Calculated properties

indium gallium zinc oxide (R3m), substitutional Cd on the Zn site; DD-RSH-CAM (remark: this charge state isn't settled); distance from the Cd atom to its nearest neighbour, O (charge +1): 2.10 Å; displacement of the Cd atom from the lattice site (charge +1): 0.16 Å; distance from the Cd atom to its nearest neighbour, O (charge 0): 2.11 Å; displacement of the Cd atom from the lattice site (charge 0): 0.02 Å